First-principles data

binary-encounter-Bethe (BEB) theory on G0W0 levels//ωB97X-D3(BJ) run on gaseous CHFI2, name: fluorodiiodomethane (remark: not checked against measurements) finished: total electron-impact ionization cross section at 10 eV = 0.0683 Å², total electron-impact ionization cross section at 12 eV = 1.34 Å², total electron-impact ionization cross section at 15 eV = 3.63 Å², total electron-impact ionization cross section at 20 eV = 6.74 Å², total electron-impact ionization cross section at 30 eV = 10.7 Å², total electron-impact ionization cross section at 50 eV = 13.4 Å²
DD-r2SCAN run on monoclinic HfO2 in No. 14, barium–hydrogen complex (Ba_Hf–H_i), total magnetic moment 1 μB for q = 0 and 0 μB for q = -1, metastable configuration at q = -1 (remark: one charge is never the lowest (negative U); such barriers missed their lab check, and real ones can be far lower) finished: classical capture barrier from the configuration-coordinate curves (electron capture at charge 0) = 1.31 eV, Marcus capture barrier (electron capture at charge 0) = 1.72 eV
r2SCAN on r2SCAN+rVV10 geometries run on amorphous Al2O3 surface at a coverage of 7.2 OH per nm², intact adsorbed Hf(OtBu)4, adsorption density 0.45 nm⁻² (remark: one small patch, and a learned potential made the glass; the surface is metastable, as it has a lower form; partly dissociated, with a bond stretched by over 18%; a bond of the surface opens) finished: shift of the vacuum level by the adsorbate (relative to the adsorbate-free surface) = -0.41 eV
optB88-vdW//rev-vdW-DF2 run on the reaction 5/2 AlH3(N(CH3)3)(g) + 1/4 [CuCl]4(g) → CuAl2(s) + 1/2 AlHCl2(g) + 5/2 N(CH3)3(g) + 7/2 H2(g) (remark: this method missed its lab check, putting depositions too far uphill) finished: electronic reaction energy = -0.96 eV, reaction free energy with each gas at 1 bar (200 °C) = -3.24 eV, reaction free energy with each gas at 1 bar (300 °C) = -3.68 eV, reaction free energy with each gas at 1 bar (400 °C) = -4.12 eV
HSE06 on r2SCAN+rVV10 geometries run on a free-standing (001) film of 3 cation layers cut from β (C2/m) Ga2O3, indexed on a 12.2 × 3.0 × 5.8 Å cell, bare (remark: not checked against measurements; it may have no barrier to the lower form; only metastable) finished: magnitude of the difference between its faces' vacuum levels = 0.43 eV
rev-vdW-DF2 on r2SCAN+rVV10 geometries run on borophosphosilicate glass with three B and two P to 14 Si (modelled as Si28B6P4O75), reaction P-O + CH3OH → P-OCH3 + H-O of one molecule with one P-O bond, at one 1.59 Å bond picked as typical, with the attacked P bonded to 4 O, and the leaving O to 1 P and 1 Si at an angle of 129° to the bond (remark: the same calculation in r2SCAN+rVV10 missed its lab check on reaction energies; the glass is a bond-switching model) finished: reaction energy (from the free gas and the empty glass, negative if favourable) = 0.08 eV
r2SCAN+rVV10 run on a 5-atom Nb cluster on bare ZrN(100), lowest form found, unreacted with the surface (remark: this method missed its lab check) finished: binding energy per atom against isolated adatoms (positive if bound) = 1.49 eV, energy per atom relative to the bulk metal = 1.40 eV, binding energy per atom against free atoms (positive if bound) = 5.36 eV, energy to split into adsorbed clusters of 3 and 2 atoms = 2.27 eV
HSE06 (relaxed in HSE06) run on interstitial hydrogen in amorphous indium germanium oxide (In:Ge = 5:1), site-averaged value (remark: a learned potential made the glass; not checked against measurements; the RPA puts such levels lower in energy; some of its traps are shallow in r2SCAN, and may ionise in a larger cell) finished: transition level below conduction band (+1/-1) = -0.91 eV, transition level below conduction band (+1/-1, after any downhill hop at each charge) = -0.92 eV
r2SCAN run on Ni3Sn4 in C2/m, Ni3Sn4-type structure, axes b < c < a, β = 105°, in tension along [001], other stresses relaxed finished: true tensile stress (at 1% tensile strain) = 1.38 GPa, true tensile stress (at 2.5% tensile strain) = 3.14 GPa, true tensile stress (at 5% tensile strain) = 5.49 GPa, true tensile stress (at 7.5% tensile strain) = 6.93 GPa, true tensile stress (at 8.8% tensile strain) = 7.35 GPa, true tensile stress (at 10% tensile strain) = 7.54 GPa
collision-limit rate theory on CCSD(T)//ωB97X-D3(BJ) run on the gas-phase protolysis In(NH2)Cl2 + NH3 → In(NH2)2Cl + HCl (remark: the same calculation in ωB97M-V missed its lab check on rates; no saddle was found, and the real rate may be far lower) finished: log10 of an upper bound on the rate constant in cm³ molecule⁻¹ s⁻¹ (100 °C, high-pressure limit) = -22.6, log10 of an upper bound on the rate constant in cm³ molecule⁻¹ s⁻¹ (200 °C, high-pressure limit) = -19.7, log10 of an upper bound on the rate constant in cm³ molecule⁻¹ s⁻¹ (300 °C, high-pressure limit) = -17.8, log10 of an upper bound on the rate constant in cm³ molecule⁻¹ s⁻¹ (400 °C, high-pressure limit) = -16.4
r2SCAN ΔSCF on r2SCAN+rVV10 geometries run on (2×2) phase of fcc-site O on Ir(111) at 1/4 ML coverage, surface Ir atom (bonded to 9 Ir, and to N of the adsorbate; 1.1 Å below the adsorbate-free surface's top heavy atom) beside intact adsorbed HNEt2, adsorption density 0.98 nm⁻² (remark: its lab check passed, but had no case like this) finished: core-level Ir 4f7/2 binding energy (from the Fermi level, calibrated to one measured line) = 60.43 eV, core-level Ir 4f7/2 binding-energy shift (relative to the substrate's own line) = -0.37 eV, initial-state part of the Ir 4f7/2 shift (relative to the substrate's own line) = -0.48 eV, final-state (screening) part of the Ir 4f7/2 shift (relative to the substrate's own line) = 0.11 eV
HSE06 run on diamond cubic Si in Fd-3m, B on Si's site next to Se on Si's site, charge 0, spin 1/2, about Cs symmetry, nucleus: Si with 4 Si at 2.36 to 2.37 Å, 8.09 Å from the atom with the most spin (remark: probably depends on the cell's size; the isotropic part lacks core polarization) finished: principal ²⁹Si hyperfine value (smallest in size) = -13.7 MHz, principal ²⁹Si hyperfine value (middle in size) = -13.7 MHz, principal ²⁹Si hyperfine value (largest in size) = -14.8 MHz
HSE06 run on B3 AlP, gold interstitial defect (remark: a lower state may be missing; a further charge may be stable; this method missed its lab check) finished: highest stable charge = 1 e, lowest stable charge = -1 e
RPBE//r2SCAN+rVV10 run on SiO2(0001) α-quartz slab, initially clean with siloxane termination, following replacement of oxygen by chlorine (3.5 O nm⁻², 2 Cl for each), removal of one surface atom as SiCl4(g), lateral cell area of 1.44 nm² (remark: not checked against measurements; a rebuilt layer, which a real surface needn't reach; an upper bound) finished: removal energy (at the easiest site found, with any ligands taken from the surface) = 4.43 eV
r2SCAN-D4/SMD//B3LYP-D4 run on Si–O bond cleavage in Si(OSiH3)2Cl-OSiH3 (a cluster model of SiO2) by F⁻ in aqueous solution, 3 additional explicit water molecules, 1 M etchant, associative mechanism (remark: this method missed its lab check) finished: Gibbs energy of the intermediate relative to the separated reactants (adduct, 25 °C) = 0.7 kJ/mol, Gibbs energy of the product complex relative to the separated reactants (25 °C) = 2.3 kJ/mol
HSE06 on r2SCAN geometries run on amorphous In-Ga-Zn oxide (In:Ga:Zn = 5:1:6), In atom (bonded to 5 O; 3.33 Å from the defect) at interstitial H (charge +1; as a hydroxyl; nearest metals Ga at 2.4 Å, In at 2.6 Å, Zn at 2.9 Å, In at 3.1 Å and In at 3.2 Å) (remark: such values missed their lab check, which had only other elements; a learned potential made the glass; the sign means little, as η is near 1) finished: quadrupole coupling C_Q of ¹¹⁵In = 188 MHz
optB88-vdW//rev-vdW-DF2 run on decomposition of adsorbed BH2OC(CF3)(CHC(CF3)(O)) to adsorbed hfac and BH2 on Rh(100), hfac: hexafluoroacetylacetonate (remark: the same calculation in rev-vdW-DF2 missed its lab check) finished: energy of the transition state relative to the gas-phase reactant = -1.87 eV
PW6B95-D3(BJ)//ωB97X-D3(BJ) run on the gas-phase protolysis ZrCl4 + PH3 → Zr(PH2)Cl3 + HCl (remark: the same calculation in ωB97M-V missed its lab check on activation energies) finished: activation enthalpy at 298 K (from separated reactants, singlet path) = 141.7 kJ/mol
r2SCAN run on diamond (C), aluminum–tin complex (Al_C–Sn_C), ground-state configuration in each charge state finished: relaxation volume (charge +1, Fermi level at the valence band top) = 22.7 Å³, relaxation volume (charge +1, Fermi level at the conduction band bottom) = 23.5 Å³, slope of the formation energy with tensile biaxial strain in the (001) plane (charge +1, Fermi level at the valence band top) = -1140 meV/%, slope of the formation energy with tensile strain under uniaxial stress along [110] (charge +1, Fermi level at the valence band top, minimum over orientations) = -707 meV/%, slope of the formation energy with tensile strain under uniaxial stress along [110] (charge +1, Fermi level at the valence band top, maximum over orientations) = -418 meV/%
DD-RSH-CAM run on Dy2O3 in Ia-3, vanadium (V, which isn't a vacancy) on Dy's site, on the 24d site with 6 O neighbours at a mean 2.28 Å (remark: this method missed its lab check on levels) finished: emission width at 300 K (electron capture at charge +1) = 0.85 eV
BEEF-vdW on rev-vdW-DF2 geometries run on bare TiO2(110) in the rutile structure, ordered monolayer of the carboxylic acid C7H6O2 (R-COOH → RCOO* + H*, R = phenyl, H* on a surface anion) (remark: not checked against measurements; sensitive to the slab's thickness; a small difference, which magnifies errors) finished: reaction energy per added molecule (on going from 2.61 to 3.49 per nm², negative if favourable) = -1.0 eV
PBEsol run on L1₂ Al3Sc Σ3 (112)[1-10] symmetric tilt grain boundary with Cl replacing Al, solute coverage 0.61 atoms/nm² (remark: not checked against measurements) finished: segregation energy from the same sort of site in bulk Al3Sc (negative if bound) (most stable site) = -1.27 eV
r2SCAN+rVV10 run on pristine (0001) facet of h-La2O3, reaction La(tfac)3* + 3 H* (on O) → La vacancy holding 3 H + La(tfac)3(g) (tfac = trifluoroacetylacetonate) at a top La atom (originally bonded to 6 O), lateral cell area of 1.20 nm² (remark: not checked against measurements; crowded by its periodic images) finished: desorption energy of the etch product = 4.85 eV
HSE06 run on cubic Y2O3, aluminum–nitrogen complex (Al_Y–N_O), charge +2, spin 1/2, on the Y site with 6 O at a mean 2.28 Å, about C1 symmetry, nucleus: N with 1 O at 1.39 Å, 1 Al at 1.92 Å and 1 Y at 2.39 Å, part of the defect and with the most spin finished: net p spin on the atom (in its PAW sphere) = 0.504 electrons